Computed values

- the reaction N2O* → NO* + N* on Rh(111) precovered with 3.0 PF3 per nm², 1.01 nm² cell: r²SCAN+rVV10//rev-vdW-DF2 (remark: the same calculation in rev-vdW-DF2 missed its lab check on clean surfaces' barriers; the saddle is mainly another motion than the bond's breaking; the slab's lower magnetic state isn't used) activation energy (E_a) relative to the adsorbed reactant state 0.21 eV, E_TS − E(separately adsorbed products) 2.34 eV, apparent activation barrier, referenced to the gas-phase reactant -0.43 eV, ΔΔE_TS (covered − clean, each vs. gas phase) 0.20 eV
- amorphous In-Ga-Zn oxide (In:Ga:Zn = 2:1:1), In atom (bonded to 5 O; 3.96 Å from the defect) at an O vacancy holding one H (charge -1; as H on metal; the missing O was bonded to 1 In, 1 Ga and 1 Zn; nearest metals Ga at 1.5 Å, In at 1.9 Å, Zn at 2.4 Å, Ga at 3.4 Å and Ga at 3.6 Å): r2SCAN meta-GGA (remark: not checked against measurements; a learned potential made the glass; it may ionize in a larger cell; metals trap two of the electrons, and in HSE06 such forms are almost never as stable as charge +1; without the cell's charged background, about 0.2 eV higher per unit of positive charge; with the core hole its sign may differ) initial-state ΔBE(In 1s) vs. the In mean in the defect-free film 0.37 eV, In 1s BE shift (initial state only, same atom, defective minus pristine) -0.07 eV
- α-cristobalite SiO₂ (101) with silanol number α_OH = 4.9 nm⁻² (single silanols), Zr atom (in a molecule with no bond to the surface; bonded to 3 N and 5 C) of intact adsorbed ZrCp(NMe2)3, 0.61 nm⁻² coverage: r²SCAN on r²SCAN+rVV10 geometries (remark: at best metastable, as a reacted form is lower) initial-state Bader charge of Zr (no core hole) 2.27 e, Bader charge on Zr in the core-hole state, including the charge of the hole 2.15 e, ΔN_Bader of the adsorbate (core-hole state minus ground state, overestimates charge transfer) 0.08
- surface reaction SiBr₂Cl₂* → SiBrCl₂* + Br* over ZrSi₂(021), Si-terminated, axes c < a < b: r²SCAN+rVV10//rev-vdW-DF2 (remark: not checked against measurements) reaction energy E_rxn, non-interacting separate adsorbates -1.94 eV
- CdI2-type HfS₂, interstitial nickel atom: HSE06 hybrid DFT shortest Ni–S bond length, q = +2 2.48 Å, shortest Ni–S bond length, q = +1 2.27 Å, shortest Ni–S bond length, q = 0 2.21 Å
- amorphous 1:4:1 indium-gallium-zinc oxide, O atom (bonded to 3 Ga; 2.96 Å from the defect) at an O vacancy with one H 2.5 Å away (charge +1; as H on metal; the missing O was bonded to 3 Ga; the metals nearest to the vacant site are Ga at 1.8 Å, Ga at 2.2 Å, Ga at 2.3 Å, Zn at 2.8 Å and Ga at 3.1 Å): r2SCAN meta-GGA (remark: such values missed their lab check; a learned potential made the glass) ¹⁷O quadrupole coupling C_Q (eQV_zz/h) 6.34 MHz, EFG asymmetry parameter η 0.45
- anatase-phase TiO₂ (space group I41/amd) with 3.12% of the O atoms replaced by Cl (1.8×10²¹ cm⁻³), supercell with periodic neutral dopants, lattice constants from r2SCAN for the undoped host, m site, no spin-orbit: TASK on r²SCAN geometries (remark: not checked against measurements) E_F − E_C (rigid-band approximation, undoped host at the same electron concentration) 0.431 eV, rigid-band DOS at E_F of the host at the same n-type carrier concentration 8.7e+21 per eV per cm³
- bare Ir(111), Mg atom (in C5H5Mg; bonded to 5 C, and to 3 Ir of the surface) of reacted MgCp2 (split into C5H5Mg (on Ir) and C5H5 (on Ir)), coverage 0.98 per nm²: r²SCAN ΔSCF on r²SCAN+rVV10 geometries (remark: not checked against measurements; other products may be lower) core-level Mg 2p3/2 binding-energy shift (relative to Mg bonded to 10 C in gaseous MgCp2, after adding the adsorbate-free surface's work function) -1.55 eV, initial-state part of the Mg 2p3/2 shift (relative to Mg bonded to 10 C in gaseous MgCp2, after adding the adsorbate-free surface's work function) 0.91 eV, final-state (screening) part of the Mg 2p3/2 shift (relative to Mg bonded to 10 C in gaseous MgCp2, after adding the adsorbate-free surface's work function) -2.46 eV